First-principles data

| crystal | space group | case | method | remark | principal ¹⁷O hyperfine value (smallest in size) [MHz] | principal ¹⁷O hyperfine value (middle in size) [MHz] | principal ¹⁷O hyperfine value (largest in size) [MHz] | core-polarization part of the isotropic ¹⁷O hyperfine coupling [MHz] |
|---|---|---|---|---|---|---|---|---|
| corundum (Al2O3) | - | complex formed by a Si substitutional on Al and interstitial O, charge 0, spin 1/2, about C1 symmetry, nucleus: O with 1 Si at 1.70 Å and 3 Al at 1.90 to 2.02 Å, 2.08 Å from the atom with the most spin | HSE06 hybrid DFT | this charge is never the stable one | -34.2 | -34.3 | -56.7 | 5.28 |
| HfO2 | Pca21 | Al on Hf's site next to Ta on Hf's site, charge -1, spin 1/2, about C1 symmetry, nucleus: O with 1 Al at 2.04 Å, 2 Hf at 2.15 to 2.28 Å and 1 Ta at 2.26 Å, 2.26 Å from the atom with the most spin | HSE06 hybrid DFT | the electron may be partly the host's own | 2.73 | 4.37 | -8.61 | 1.97 |
| monoclinic ZrO2 | P2_1/c | complex formed by a Ca substitutional on Zr and a Cl substitutional on O, charge 0, spin 1/2, on the O site with 3 Zr at a mean 2.09 Å, about C1 symmetry, nucleus: O with 3 Zr at 2.06 to 2.18 Å, 2.44 Å from the atom with the most spin | HSE06 hybrid DFT | this charge is never the stable one | -7.82 | -8.29 | -53.6 | 12.7 |
| zircon (ZrSiO4) | - | complex formed by a F substitutional on O and a F substitutional on O, charge +1, spin 1/2, about C2 symmetry, nucleus: O with 1 Si at 1.63 Å and 2 Zr at 2.13 to 2.26 Å, 4.35 Å from the atom with the most spin, mean of 2 alike | HSE06 hybrid DFT | this charge is never the stable one | -1.15 | -1.18 | -1.65 | -0.01 |
| beta-Ga2O3 | - | complex formed by a Be substitutional on Ga and Li in an interstitial position, charge +1, spin 1/2, on the Ga site with 4 O at a mean 1.84 Å, about Cs symmetry, nucleus: O with 1 Be at 1.56 Å and 2 Ga at 1.83 to 1.94 Å, 2.93 Å from the atom with the most spin, mean of 2 alike | HSE06 hybrid DFT | - | 1.07 | 1.16 | -12.4 | 3.56 |
| rutile TiO2 | P4_2/mnm | Ru substitutional on Ti, charge +3, spin 1/2, about Cs symmetry, nucleus: O with 1 Ru at 1.84 Å and 2 Ti at 2.11 to 2.14 Å, 1.84 Å from the atom with the most spin, mean of 4 alike | HSE06 hybrid DFT | - | 7.29 | 22.8 | -35.7 | 6.46 |
| MgO | Fm-3m | complex formed by a Na substitutional on Mg and a Mg-site vacancy, charge 0, spin 3/2, about Cs symmetry, nucleus: O with 6 Mg at 2.07 to 2.14 Å, 2.8 Å from the atom with the most spin | HSE06 hybrid DFT | - | 1.20 | 1.25 | -9.36 | 2.91 |
| HfZrO4 | Pc | Co on Hf's site, polar orthorhombic phase, Hf and Zr in alternate (001) planes, charge +1, spin 1, about C1 symmetry, nucleus: O with 2 Hf at 2.01 to 2.23 Å and 1 Zr at 2.16 Å, 4.01 Å from the atom with the most spin | HSE06 hybrid DFT | a lower, rearranged state exists; the ground state is unsure | -0.39 | -0.46 | -11.3 | 2.90 |
| HfSiO4 | I4_1/amd | complex formed by a B substitutional on Si and a P substitutional on Si, charge -1, spin 1/2, about C1 symmetry, nucleus: O with 1 P at 1.68 Å and 2 Hf at 2.11 to 2.18 Å, 1.68 Å from the atom with the most spin | HSE06 hybrid DFT | this charge is never the stable one | -121 | -123 | -205 | 20.4 |
| cubic Y2O3 | Ia-3 | interstitial H next to interstitial H, charge -1, spin 1/2, about C3 symmetry, nucleus: O with 4 Y at 2.25 to 2.31 Å and 1 H at 2.53 Å, 2.53 Å from the atom with the most spin, mean of 3 alike | HSE06 hybrid DFT | this charge is never the stable one | -4.55 | -4.63 | -27.5 | 6.30 |
| hexagonal La2O3 | - | complex formed by a N substitutional on O and a Si substitutional on La, charge +1, spin 1/2, on the O site with 6 La at a mean 2.73 Å, about Cs symmetry, nucleus: O with 4 La at 2.35 to 2.49 Å, 4.73 Å from the atom with the most spin | HSE06 hybrid DFT | this charge is never the stable one | -6.03 | -6.07 | -15.5 | 2.53 |